Simulation summary

crystal, space group, case, theory, a [angstrom], c lattice constant [angstrom], density [g/cm^3], mean NN distance [angstrom], shortest bond length from O to its first coordination sphere [angstrom], maximum distance from O to its first-shell neighbors [angstrom]
ordered In1.5Al0.5O3, No. 146, (0001) in-plane biaxial strain of +1.2%, DFT-PBE, 5.456, 14.12, 6.396, 2.029, 1.947, 2.321